[DFT (r2SCAN)] Fr2WOCl5 [I4mm, #107], under biaxial strain of +1% in the (001) plane (remark: doubtful: the average over energy may be far from the value at the Fermi level itself, and can even change the other way): density of states within about 0.2 eV of the Fermi level = 0.531 states/eV per atom
[r2SCAN+SOC] NbVW [P-3m1, #164]: density of states within about 0.2 eV of the Fermi level = 1.106 states/eV per atom